DFT results

Q: What does DFT (r2SCAN) give for calcium beryllium silicide (Ca3Be23Si4) (#150)?
A: The net spin moment is 0.00 μ_B/atom.

Q: What does r2SCAN+U give for SrNiTeO6 (#182)?
A: The net spin moment is 0.00 μ_B/atom.

Task: estimate the DFT (PBE) result for Mg2Ga intermetallic (#190).
Answer: net spin moment 0.00 μ_B/atom

Task: estimate the DFT (r2SCAN) result for scandium ruthenium silicide (Sc3Ru2Si3) (#193) (remark: the magnetic order is undecided).
Answer: net spin moment 0.00 μ_B/atom

Task: estimate the DFT (r2SCAN) result for YMnAl (P4122).
Answer: net spin moment 0.00 μ_B/atom

Q: What does DFT (r2SCAN) give for lanthanum lutetium cobalt oxide (La2LuCoO6) (#14)?
A: The net spin moment is 0.00 μ_B/atom.

Task: estimate the DFT (r2SCAN) result for strontium chromium iridium oxide (Sr3Cr2Ir2O12) (#224).
Answer: net spin moment 0.00 μ_B/atom

Q: What does HSEsol give for Li2CdGeSe4 (#31)?
A: The net spin moment is 0.00 μ_B/atom.